Computed values

| crystal | space group | case | functional | remark | result |
|---|---|---|---|---|---|
| otherwise clean AlAs(110) | - | reaction C(CH3)3* → H* + CH2C(CH3)2(g) (β-hydride elimination; the group's β H atom goes to the Al atom that bore the alkyl) at two bonded surface atoms (Al-C(CH3)3 and bare As), 1.36 nm² cell | r2SCAN+rVV10 | the saddle covers only part of the step | transition-state Bader charge of the reacting Al atom 2.09 e; transition-state Bader charge of the reacting H atom -0.57 e |
| [Cu(H2O)6]²⁺ + C5HF6O2⁻ = [Cu(C5HF6O2)(H2O)4]⁺ + 2 H2O (aqueous) | - | ligand, in any protonation state: hexafluoroacetylacetonate | ωB97M-V/C-PCM//B3LYP-D4 with no outer waters | the same calculation in ωB97M-V/SMD missed its lab check | lg K for complex formation at 25 °C 11.8 |
| beta-Ga2O3 | C2/m | Li on Ga's site next to Si on Ga's site, charge -1, on the Ga site with 4 O at 1.84 to 1.87 Å and the Ga site with 6 O at 1.94 to 2.07 Å, atom: O with 1 Si at 1.68 Å and 2 Ga at 2.05 to 2.22 Å, 1.7 Å from the defect | HSE06 ΔSCF on r2SCAN geometries | such values missed their lab check | O 1s BE shift referenced to the same crystallographic site in the pristine host 0.17 eV; O 1s core-level binding energy shift relative to the average over O sites in the perfect crystal 0.27 eV |
| O vacancy with 2 N in place of 2 O beside it near the interface of monoclinic HfO2(001) on amorphous SiO2 | - | interface 1, 0.2 Å deep in the monoclinic HfO2 | HISS | one site in one model; shallow levels aren't counted; involves a charge at which two N have bonded as N2 or its anion; the defect moves or rebonds away from this site; includes a wider rearrangement of the stack; its depth differs with its charge | preferred charge state with EF at the top of the valence band of monoclinic HfO2 6 e; thermodynamically stable charge q with EF at EC of monoclinic HfO2 -2 e |